Simulation summary

DFT (PBEsol) run on LaAgSe₂ (P2/m) finished: electron effective mass = 0.51 electron masses
DFT-LDA run on half-Heusler ZrRhBi (remark: doubtful) finished: electron effective mass = 0.70 electron masses